| formula | functional | remark | result |
|---|---|---|---|
| Se65Si35 glass | r²SCAN with HSE06's shift | a learned potential made the glass; this method failed a lab check: Tauc gap, between like materials | calculated Tauc gap 2.618 eV |
| B2O3–Al2O3–SiO2–P2O5 glass (31.5 mol% B2O3, 19.4 mol% Al2O3, 38.7 mol% SiO2, 10.5 mol% P2O5) | r²SCAN with HSE06's shift | a learned potential made the glass | calculated Tauc gap 7.374 eV; n (λ = 633 nm) 1.496 |
| amorphous Si79Zr21 oxide | r²SCAN with HSE06's shift | a learned potential made the glass | calculated Tauc gap 5.907 eV; n (λ = 633 nm) 1.573 |
| amorphous Si91B9 oxynitride with 71% N | r²SCAN with HSE06's shift | a learned potential made the glass | calculated Tauc gap 4.785 eV; n (λ = 633 nm) 1.902 |
| Te32As27Sb23Si18 glass | r²SCAN with HSE06's shift | a learned potential made the glass; this method failed a lab check: Tauc gap, between like materials | calculated Tauc gap 0.699 eV |
| amorphous Al80Si12B8 oxynitride with 27% N | r²SCAN with HSE06's shift | a learned potential made the glass | calculated Tauc gap 5.060 eV; n (λ = 633 nm) 1.772 |
| Ta2O5–Nb2O5–Bi2O3 glass (70 mol% Ta2O5, 18 mol% Nb2O5, 12 mol% Bi2O3) | r²SCAN with HSE06's shift | a learned potential made the glass | calculated Tauc gap 4.278 eV; n (λ = 633 nm) 2.165 |
| amorphous As40Ge20Te40 | r²SCAN with HSE06's shift | a learned potential made the glass; this method failed a lab check: Tauc gap, between like materials | calculated Tauc gap 0.684 eV |